Simulation summary

crystal  symmetry  system  functional  result
Ag3CoSc4  P4/mmm  uniaxial ε_[001] = +3.6%, ε_⊥ = 0  DFT-PBEsol  average nearest-neighbor distance 2.876 Å; shortest bond length from Co to its first coordination sphere 2.734 Å; longest Co–neighbour distance in the first coordination sphere 2.734 Å
AgC2Se2O6F6  P-1  lattice parameters set to AgC2S2O6F6 values  r²SCAN+D3(BJ)  average nearest-neighbor distance 1.522 Å; mean distance d_avg of the 3 nearest atoms from the Se site 1.640 Å
Ga3BP2Sb2  Cm  strained +1.5% in shear between [100] and [010]  DFT-r2SCAN  average nearest-neighbor distance 2.288 Å; shortest bond length from Ga to its first coordination sphere 2.341 Å; longest Ga–neighbour distance in the first coordination sphere 2.658 Å
CoPd3  Pmmn  on the lattice of CoNi3  DFT-PBEsol  average nearest-neighbor distance 2.422 Å; mean distance d_avg of the 12 nearest atoms from the Pd site 2.452 Å
stibnite antimony trisulfide  Pnma  strained +2.25% in shear between [001] and [010]  HSE06+D3  average nearest-neighbor distance 2.485 Å; shortest bond length from Sb to its first coordination sphere 2.447 Å; longest Sb–neighbour distance in the first coordination sphere 2.836 Å
CuAg2FrTe2  C2/m  lattice parameters set to FrAg2CuSe2 values  DFT-HSE06  average nearest-neighbor distance 2.733 Å; mean distance d_avg of the 3 nearest atoms from the Te site 2.588 Å
V  Im-3m  +2% biaxial strain in the (111) plane, other dimensions held  DFT-r2SCAN  average nearest-neighbor distance 2.584 Å; shortest bond length from V to its first coordination sphere 2.584 Å; longest V–neighbour distance in the first coordination sphere 2.630 Å
anti-NiAs-type niobium nitride  -  strained +2.25% in shear between [0001] and [1-100]  DFT-r2SCAN  average nearest-neighbor distance 2.190 Å; shortest bond length from N to its first coordination sphere 2.187 Å; longest N–neighbour distance in the first coordination sphere 2.236 Å
PdIrScB2  I-4m2  lattice parameters set to ScIrCoB2 values  DFT-r2SCAN  average nearest-neighbor distance 2.132 Å; mean distance d_avg of the 4 nearest atoms from the Pd site 2.204 Å
Ta2Se5  Pmmn  (001) biaxial strain, ε_∥ = -3%, ε_⊥ = 0  HSE06+D3  average nearest-neighbor distance 2.367 Å; shortest bond length from Ta to its first coordination sphere 2.247 Å; longest Ta–neighbour distance in the first coordination sphere 2.609 Å
AlIr2Ta2  P4/mbm  lattice parameters set to Ta2Co2Al values  DFT-r2SCAN  average nearest-neighbor distance 2.479 Å; mean distance d_avg of the 9 nearest atoms from the Ir site 2.568 Å
Co2W2NbTa3  Pmm2  lattice parameters set to Ta3NbW2Ru2 values  DFT-r2SCAN  average nearest-neighbor distance 2.753 Å; mean distance d_avg of the 8 nearest atoms from the Co site 2.749 Å